Simulation summary

We ran r2SCAN on Na3Mg2SbS6 (C2/m, #12) and found that its G-modulus is 33.9 GPa, its E-modulus is 82.9 GPa, its Poisson's ratio is 0.22, its ρ is 2.97 g/cm³, its bulk modulus is 49.2 GPa and its Ranganathan–Ostoja-Starzewski anisotropy index is 0.17.
We ran r2SCAN on Y2Fe2B2C (C2/m) and found that its G-modulus is 81.1 GPa, its E-modulus is 202 GPa, its Poisson's ratio is 0.25, its ρ is 5.74 g/cm³, its bulk modulus is 132 GPa and its Ranganathan–Ostoja-Starzewski anisotropy index is 0.44.